{"compound": "wurtzite Al0.83Sc0.17N with Lu on 8.33% of the cation sites", "system": "stress-free, one quasi-random Al36Sc8Lu4N48 cell", "method": "r²SCAN+rVV10", "average Born dynamical charge of N transverse to the c axis [e]": -2.69, "mean Z*_∥(N), parallel to c [e]": -2.86}
{"compound": "wurtzite GaN co-doped with Zn (16.7% of cation sites) and Hf (16.7% of cation sites)", "system": "stress-free, one quasi-random Ga32Zn8Hf8N48 cell", "method": "r²SCAN+rVV10", "average Born dynamical charge of N transverse to the c axis [e]": -2.72, "mean Z*_∥(N), parallel to c [e]": -2.90}
{"compound": "wurtzite Al0.75Sc0.25N alloyed with Lu at 4.17% of the cation sites", "system": "stress-free, one quasi-random Al34Sc12Lu2N48 cell", "method": "r²SCAN+rVV10", "average Born dynamical charge of N transverse to the c axis [e]": -2.73, "mean Z*_∥(N), parallel to c [e]": -2.88}
{"compound": "wurtzite GaN co-doped with Sr (25% of cation sites) and Hf (25% of cation sites)", "system": "stress-free, one quasi-random Ga24Sr12Hf12N48 cell", "method": "r²SCAN+rVV10", "average Born dynamical charge of N transverse to the c axis [e]": -2.84, "mean Z*_∥(N), parallel to c [e]": -2.94}
{"compound": "wurtzite AlN with Zn on 8.33% of the cation sites and Ti on 8.33% of the cation sites", "system": "stress-free, one quasi-random Al40Zn4Ti4N48 cell", "method": "r²SCAN+rVV10", "average Born dynamical charge of N transverse to the c axis [e]": -2.59, "mean Z*_∥(N), parallel to c [e]": -2.80}
{"compound": "wurtzite AlN co-doped with Li (8.33% of cation sites) and Ti (16.7% of cation sites)", "system": "stress-free, one quasi-random Al36Ti8Li4N48 cell", "method": "r²SCAN+rVV10", "average Born dynamical charge of N transverse to the c axis [e]": -2.64, "mean Z*_∥(N), parallel to c [e]": -2.81}
{"compound": "wurtzite GaN with Ca on 16.7% of the cation sites and Ti on 16.7% of the cation sites", "system": "stress-free, one quasi-random Ga32Ca8Ti8N48 cell", "method": "r²SCAN+rVV10", "average Born dynamical charge of N transverse to the c axis [e]": -2.79, "mean Z*_∥(N), parallel to c [e]": -2.90}
{"compound": "wurtzite Al0.83Sc0.17N alloyed with Lu at 16.7% of the cation sites", "system": "stress-free, one quasi-random Al32Sc8Lu8N48 cell", "method": "r²SCAN+rVV10", "average Born dynamical charge of N transverse to the c axis [e]": -2.73, "mean Z*_∥(N), parallel to c [e]": -2.89}
{"compound": "wurtzite AlN with Zn on 12.5% of the cation sites and Hf on 12.5% of the cation sites", "system": "stress-free, one quasi-random Al36Zn6Hf6N48 cell", "method": "r²SCAN+rVV10", "average Born dynamical charge of N transverse to the c axis [e]": -2.63, "mean Z*_∥(N), parallel to c [e]": -2.83}
{"compound": "wurtzite AlN co-doped with Mg (25% of cation sites) and Hf (25% of cation sites)", "system": "stress-free, one quasi-random Al24Mg12Hf12N48 cell", "method": "r²SCAN+rVV10", "average Born dynamical charge of N transverse to the c axis [e]": -2.68, "mean Z*_∥(N), parallel to c [e]": -2.93}
{"compound": "wurtzite Al0.67Sc0.33N alloyed with B at 16.7% of the cation sites", "system": "(0001) film at +3% biaxial strain, one quasi-random Al24Sc16B8N48 cell", "method": "r²SCAN+rVV10", "average Born dynamical charge of N transverse to the c axis [e]": -2.78, "mean Z*_∥(N), parallel to c [e]": -2.99}
{"compound": "wurtzite GaN co-doped with Mg (12.5% of cation sites) and Hf (12.5% of cation sites)", "system": "stress-free, one quasi-random Ga36Mg6Hf6N48 cell", "method": "r²SCAN+rVV10", "average Born dynamical charge of N transverse to the c axis [e]": -2.67, "mean Z*_∥(N), parallel to c [e]": -2.85}
{"compound": "wurtzite AlN co-doped with Mg (12.5% of cation sites) and Mo (4.17% of cation sites)", "system": "stress-free, one quasi-random Al40Mg6Mo2N48 cell", "method": "r²SCAN+rVV10", "average Born dynamical charge of N transverse to the c axis [e]": -2.52, "mean Z*_∥(N), parallel to c [e]": -2.73}
{"compound": "wurtzite GaN co-doped with Zn (8.33% of cation sites) and Zr (8.33% of cation sites)", "system": "(0001) film at 0% biaxial strain, one quasi-random Ga40Zn4Zr4N48 cell", "method": "r²SCAN+rVV10", "average Born dynamical charge of N transverse to the c axis [e]": -2.71, "mean Z*_∥(N), parallel to c [e]": -2.88}
{"compound": "wurtzite AlN with Ca on 8.33% of the cation sites and Ti on 8.33% of the cation sites", "system": "(0001) film at +3% biaxial strain, one quasi-random Al40Ca4Ti4N48 cell", "method": "r²SCAN+rVV10", "average Born dynamical charge of N transverse to the c axis [e]": -2.63, "mean Z*_∥(N), parallel to c [e]": -2.85}
{"compound": "wurtzite Al0.67Sc0.33N alloyed with Ga at 8.33% of the cation sites", "system": "(0001) film at +3% biaxial strain, one quasi-random Al28Sc16Ga4N48 cell", "method": "r²SCAN+rVV10", "average Born dynamical charge of N transverse to the c axis [e]": -2.77, "mean Z*_∥(N), parallel to c [e]": -3.04}
{"compound": "wurtzite Al0.75Sc0.25N with In on 16.7% of the cation sites", "system": "stress-free, one quasi-random Al28Sc12In8N48 cell", "method": "r²SCAN+rVV10", "average Born dynamical charge of N transverse to the c axis [e]": -2.73, "mean Z*_∥(N), parallel to c [e]": -2.89}
{"compound": "wurtzite Al0.75Sc0.25N alloyed with Y at 8.33% of the cation sites", "system": "(0001) film at -1% biaxial strain, one quasi-random Al32Sc12Y4N48 cell", "method": "r²SCAN+rVV10", "average Born dynamical charge of N transverse to the c axis [e]": -2.77, "mean Z*_∥(N), parallel to c [e]": -2.91}
{"compound": "wurtzite GaN co-doped with Mg (16.7% of cation sites) and Si (16.7% of cation sites)", "system": "stress-free, one quasi-random Ga32Mg8Si8N48 cell", "method": "r²SCAN+rVV10", "average Born dynamical charge of N transverse to the c axis [e]": -2.59, "mean Z*_∥(N), parallel to c [e]": -2.71}
{"compound": "wurtzite AlN co-doped with Zn (4.17% of cation sites) and Ta (2.08% of cation sites)", "system": "stress-free, one quasi-random Al45Zn2TaN48 cell", "method": "r²SCAN+rVV10", "average Born dynamical charge of N transverse to the c axis [e]": -2.54, "mean Z*_∥(N), parallel to c [e]": -2.71}
{"compound": "wurtzite GaN co-doped with Mg (25% of cation sites) and Zr (25% of cation sites)", "system": "stress-free, one quasi-random Ga24Mg12Zr12N48 cell", "method": "r²SCAN+rVV10", "average Born dynamical charge of N transverse to the c axis [e]": -2.80, "mean Z*_∥(N), parallel to c [e]": -3.00}
{"compound": "wurtzite Al0.67Sc0.33N alloyed with La at 16.7% of the cation sites", "system": "(0001) film at -3% biaxial strain, one quasi-random Al24Sc16La8N48 cell", "method": "r²SCAN+rVV10", "average Born dynamical charge of N transverse to the c axis [e]": -3.03, "mean Z*_∥(N), parallel to c [e]": -3.12}
{"compound": "wurtzite AlN with Mg on 8.33% of the cation sites and Hf on 8.33% of the cation sites", "system": "(0001) film at +1% biaxial strain, one quasi-random Al40Mg4Hf4N48 cell", "method": "r²SCAN+rVV10", "average Born dynamical charge of N transverse to the c axis [e]": -2.58, "mean Z*_∥(N), parallel to c [e]": -2.80}
{"compound": "wurtzite AlN co-doped with In (12.5% of cation sites) and Gd (12.5% of cation sites)", "system": "stress-free, one quasi-random Al36In6Gd6N48 cell", "method": "r²SCAN+rVV10", "average Born dynamical charge of N transverse to the c axis [e]": -2.68, "mean Z*_∥(N), parallel to c [e]": -2.83}